With r²SCAN+rVV10, we obtain for Mg7TeI12 (R-3, rhombohedral) a volume of 33.5 Å^3/atom. With r²SCANh, we obtain for Ge6Si6PoS23 (P1, triclinic) a volume of 23.9 Å^3/atom. With DFT (r2SCAN), we obtain for Co3Ga2Sb (P4/nmm, tetragonal) a volume of 15.2 Å^3/atom. Calculations on Ta7MoN8 (Imm2, orthorhombic) with DFT (r2SCAN) yield a volume of 10.7 Å^3/atom.